First-principles data

GeN4Si2 (space group No. 160) by r2SCAN+rVV10 → theoretical band-gap energy 3.00 eV
ordered AlP0.75As0.25 (space group No. 160) by WC → theoretical band-gap energy 1.21 eV
GeIrPtSi (space group No. 31), (100)-oriented surface, d_slab = 7.2 Å by r²SCAN → theoretical band-gap energy 0.00 eV
Hg3Se2Te2Zn (space group No. 8), (010)-oriented surface, d_slab = 8.7 Å by WC → theoretical band-gap energy 1.09 eV
N2SiZn (space group No. 156), (11-20)-oriented surface, d_slab = 9.1 Å by HSE06@PBE → theoretical band-gap energy 2.54 eV
CuRh3 (space group No. 221) by GGA-PBE → theoretical band-gap energy 0.00 eV
MgO3Si ilmenite, (0001)-oriented surface, d_slab = 13.7 Å by HSE06@PBE → theoretical band-gap energy 5.57 eV; vs experiment: bulk MgO3Si (enstatite, Pbca): band gap 8.8 eV (300 K, normal-incidence specular reflectance)
B4N3P (space group No. 8), (010)-oriented surface, d_slab = 5.4 Å by HSE06@PBE → theoretical band-gap energy 3.83 eV
S (space group No. 152) by HSE → theoretical band-gap energy 2.78 eV; vs experiment: S (Fddd): band gap 2.5 eV
InP, film with its surfaces parallel to the (110) planes, approximately 8 Å thick, with Y on the outermost In sites by AM05 → theoretical band-gap energy 0.52 eV
CdGeN2 (space group No. 160), (11-20)-oriented surface, d_slab = 8.4 Å by DFT-LDA → theoretical band-gap energy 0.20 eV
GaAlAs2 (space group R3m), (11-20) surface, 6.0 Å film by BLYP → theoretical band-gap energy 0.52 eV
Li9N2P (space group No. 166) by HSE06@PBE → theoretical band-gap energy 1.90 eV
Al2InSb3 (space group No. 156), (11-20)-oriented surface, d_slab = 6.7 Å by AM05 → theoretical band-gap energy 0.19 eV
Al2InO6Sc (space group No. 14), (001)-oriented surface, d_slab = 10.3 Å by vdW-DF-cx → theoretical band-gap energy 1.69 eV
ordered Sc0.75In0.25N (space group No. 65) by GW (G0W0@PBE) → theoretical band-gap energy 1.72 eV
Ca2Mn2O8Ti (space group No. 12) by PBE+U → theoretical band-gap energy 1.71 eV
BaCO3 (space group No. 62), (001)-oriented surface, d_slab = 17.7 Å by HSE06@PBE → theoretical band-gap energy 4.94 eV
SSeTi (space group No. 186) by PBE+D3(BJ) → theoretical band-gap energy 0.00 eV
CCrNZr (space group No. 156) by r²SCAN → theoretical band-gap energy 0.00 eV
GeO8SiSn2 (space group No. 71) by HSE → theoretical band-gap energy 2.99 eV
orthorhombic BaBr2 (space group Pnma), (001) surface, 19.7 Å film by r²SCAN → theoretical band-gap energy 4.93 eV
InGaSe2 (space group P3m1), sheet, 3 layers by PBEsol+D3(BJ) → theoretical band-gap energy 0.77 eV
CsCl (space group Pm-3m), (110) surface, 16.8 Å film by HSE06@PBE → theoretical band-gap energy 5.74 eV; vs experiment: bulk CsCl (Pm-3m): band gap 8.2 eV
AgAu2 (space group No. 164), (0001)-oriented surface, d_slab = 21.1 Å by GGA-PBEsol → theoretical band-gap energy 0.00 eV
FPSrZn, film with its surfaces parallel to the (100) planes, ~8 Å thick by HSE06@PBE → theoretical band-gap energy 2.00 eV
GaIn5Se2Te4, 2D slab by HSE06@PBE → theoretical band-gap energy 2.23 eV
2H-S2Ta, 2D slab, 4-layer by vdW-DF-C09 → theoretical band-gap energy 0.00 eV
galena (PbS) (space group No. 225) by GW (G0W0@PBE) → theoretical band-gap energy 0.76 eV; vs experiment: band gap 0.41 eV (cubic, 298 K)
C4NbTa2Ti (space group No. 160), (11-20)-oriented surface, d_slab = 4.7 Å by GGA-PBE → theoretical band-gap energy 0.00 eV
LiO3Sb (space group No. 148), (11-20)-oriented surface, d_slab = 5.2 Å by HSE → theoretical band-gap energy 3.64 eV
periclase (MgO) by HSE → theoretical band-gap energy 6.22 eV; vs experiment: band gap 8.0 eV (probably optical gap)